Calculated properties

Calculations on monoclinic Sr$_2$Zn$_2$AsP$_2$ (C2/m, #12) with r2SCAN yield a main component V$_{zz}$ of the EFG tensor at As of 29.9 ×10²¹ V/m², an EFG asymmetry (As) of 0.60, a magnitude of C$_Q$(As) of 225 MHz and a highest-frequency As NQR line of 119 MHz.
With r2SCAN, we obtain for orthorhombic TaNiRuPd (Pmmm, #47) a main component V$_{zz}$ of the EFG tensor at Pd of 5.72 ×10²¹ V/m², an EFG asymmetry (Pd) of 0.18, a magnitude of C$_Q$(Pd) of 91.4 MHz and a highest-frequency Pd NQR line of 27.2 MHz.
Calculations on Sr2AuSn (P21/m) with r2SCAN yield a main component V$_{zz}$ of the EFG tensor at Sn of -10.2 ×10²¹ V/m² and an EFG asymmetry (Sn) of 0.64.
Calculations on monoclinic CsRb$_2$Ge$_2$Br$_7$ (C2/m, #12) with r²SCAN+rVV10 yield a main component V$_{zz}$ of the EFG tensor at Cs of 1.87 ×10²¹ V/m², an EFG asymmetry (Cs) of 0.20, a magnitude of C$_Q$(Cs) of 0.155 MHz, a highest-frequency Cs NQR line of 0.033 MHz, a main component V$_{zz}$ of the EFG tensor at Rb of -1.48 ×10²¹ V/m² and an EFG asymmetry (Rb) of 0.09.
Calculations on triclinic NiTe$_4$O$_{12}$ (P1, #1) with r²SCAN+U yield a main component V$_{zz}$ of the EFG tensor at Ni of 1.13 ×10²¹ V/m², an EFG asymmetry (Ni) of 0.23, a magnitude of C$_Q$(Ni) of 4.43 MHz and a highest-frequency Ni NQR line of 2.23 MHz.
Calculations on tetragonal Ti$_3$VC$_4$ (I4/mmm, #139) with r2SCAN yield a main component V$_{zz}$ of the EFG tensor at V of -1.56 ×10²¹ V/m², an EFG asymmetry (V) of 0.00, a magnitude of C$_Q$(V) of 1.96 MHz and a highest-frequency V NQR line of 0.421 MHz.
Calculations on Zn2GeO4 (R-3) with r2SCAN yield a main component V$_{zz}$ of the EFG tensor at Ge of 1.84 ×10²¹ V/m², an EFG asymmetry (Ge) of 0.61, a magnitude of C$_Q$(Ge) of 8.70 MHz and a highest-frequency Ge NQR line of 1.40 MHz.
Calculations on orthorhombic Ta$_2$Mn$_{21}$C$_6$ (Fmm2, #42) with r2SCAN yield a main component V$_{zz}$ of the EFG tensor at Ta of -1.96 ×10²¹ V/m², an EFG asymmetry (Ta) of 0.02, a magnitude of C$_Q$(Ta) of 150 MHz and a highest-frequency Ta NQR line of 32.1 MHz.